First-principles data

## TiWN (I4_1md), P-for-N substitution, 1 in 10
hybrid DFT (HSE06) results
substitution energy: 3.41 eV

## ordered InP0.75As0.25 (11-20) surface (R3m), 8.4 Å film
HSE12 results
calculated smallest direct gap: 2.054 eV